According to SCAN, InGa2As3 (0 1 0) (Imm2) (6.2 Å thick film) has a valence band maximum below the vacuum level of 5.2 eV.
At the r2SCAN+D3(BJ) level, a sheet of MoSeTe (R3m) (2 layers) (remark: doubtful) shows a valence band maximum below the vacuum level of 5.7 eV.
According to DFT (PBEsol), rhombohedral CdTiO3 (10-11) (17.4 Å thick film) has a valence band maximum below the vacuum level of 6.3 eV.
At the DFT (PBE) level, BeZnO2 (11-20) (P3m1) (8.9 Å thick film) shows a valence band maximum below the vacuum level of 6.0 eV.